Computed values

formula	space group	method	remark	highest zone-center phonon [cm-1]
Co3Fe	C2/m	PET-OMat-S (machine-learned potential)	without LO-TO splitting	275